Calculated properties

Within r2SCAN with semicore states, an O atom (bonded to 1 In and 2 Ga at 1.80 to 2.20 Å) in amorphous In-Ga-Zn oxide (In:Ga:Zn = 2:3:1) (defect-free, quenched sample 8) (remark: such values missed their lab check; a learned potential made the glass) is found to have a ¹⁷O quadrupole coupling C_Q (eQV_zz/h) of 5.39 MHz. Within rev-vdW-DF2, an individual Ge atom on an uncovered RuAl(110) substrate is found to have a d<sub>TS</sub>(ad–Ru), shortest, lowest-barrier hop of 2.26 angstrom, a height h at the TS of the most favorable hop, above the top atom of the clean surface of 2.27 angstrom, a Bader charge in the transition state (TS) of the easiest hop of 0.30 e and an absolute Hirshfeld spin moment of the adatom at the saddle point of the easiest hop of 0.00 μ_B. Within binary-encounter-Bethe (BEB) theory on G0W0 levels//ωB97X-D3(BJ), gaseous GeMe3(CH2tBu) (name: trimethyl(neopentyl)germane) (remark: not checked against measurements) is found to have a Maxwellian electron-impact ionization rate coefficient at T<sub>e</sub> = 2 eV of 5.8e-16 m³/s, a Maxwellian electron-impact ionization rate coefficient at T<sub>e</sub> = 3 eV of 5.2e-15 m³/s, a Maxwellian electron-impact ionization rate coefficient at T<sub>e</sub> = 5 eV of 3.7e-14 m³/s and a Maxwellian electron-impact ionization rate coefficient at T<sub>e</sub> = 10 eV of 2e-13 m³/s. An F atom (bonded to Si; accepting an H bond from N) of intact adsorbed SiF4 on aminated m-HfO<sub>2</sub>(001) surface with bridging NH<sub>2</sub> and bridging OH coverages of 3.8 and 3.8 nm⁻², respectively (surface coverage 0.95 nm⁻²) was studied in r2SCAN+rVV10 (remark: the surface is metastable, as it has a lower form), where its bond distance R(F–Si) equals 1.59 angstrom, its H···A contact length of the accepted hydrogen bond (D = N) equals 1.96 angstrom and its height above the topmost non-hydrogen atom of the adsorbate-free surface equals 2.1 angstrom. Within r2SCAN+rVV10, one CH4 molecule in TiSi<sub>2</sub>O<sub>6</sub> (amorphous) (most favorable site in one cell, center to nearest glass atom 3.04 Å before insertion, shortest contact after insertion 2.56 Å for H–O, no thermal motion) (remark: a learned potential made the glass) is found to have a 7th highest harmonic normal-mode frequency of the gas species with the glass network fixed of 1320 1/cm, a 8th highest harmonic normal-mode frequency of the gas species with the glass network fixed of 1320 1/cm, a 9th highest harmonic normal-mode frequency of the gas species with the glass network fixed of 1310 1/cm, a 10th highest harmonic normal-mode frequency of the gas species with the glass network fixed of 250 1/cm, a 11th highest harmonic normal-mode frequency of the gas species with the glass network fixed of 220 1/cm and a 12th highest harmonic normal-mode frequency of the gas species with the glass network fixed of 190 1/cm. Within HSE06, an As monovacancy near the interface of HfO<sub>2</sub>-capped, In-terminated InAs(001) (interface 1, upper (001) surface of InAs, cation-terminated, adjoining HfO<sub>2</sub>: site 5.0 Å within InAs, bonded to 4 In) (remark: one site in one model; this method missed its lab check) is found to have an isotropic 115In hyperfine splitting constant of the atom bearing the most spin density, in the 0 charge state of 3350.9 MHz. polar orthorhombic (Pca21) Hf<sub>0.5</sub>Zr<sub>0.5</sub>O<sub>2</sub> with Ba on 3.12% of the cation sites and compensating vacancies on 1.56% of the O sites ((111) layer under equibiaxial strain of +2%, one Zr<sub>16</sub>Hf<sub>15</sub>BaO<sub>63</sub> special quasi-random cell, domain-wall-free switching with interchange of spacer and polar sublayers) was studied in r2SCAN+rVV10 (remark: not checked against measurements), where its energy difference between the reversed and initial states at fixed dopant positions equals 17.3 meV per formula unit, its P<sub>sp</sub> (half the switching charge along c) equals 44.7 μC/cm2 and its projection of the spontaneous electric polarisation onto the film normal equals 25.4 μC/cm2. aqueous Si-Ge scission with HF as the etching species (Si(OH)<sub>2</sub>F-GeH<sub>3</sub> cluster for SiGe) (3 added explicit waters, c(etchant) = 1 mol/L, along the associative path) was studied in B3LYP-D4/C-PCM (remark: this method missed its lab check; ωB97M-V's barriers for Ge and SiGe are far above those from measured etch rates), where its Gibbs free energy at 25 °C of the upper point relative to the lower point (points taken from the ωB97M-V barrier) equals 77.8 kJ mol⁻¹.